formula & case & method & max. bond angle C-Ru-S [°] \\
\hline
gaseous Ru(CO)4(SMe2) & name: tetracarbonyl(dimethyl sulfide)ruthenium & ωB97X-D3(BJ) & 180 \\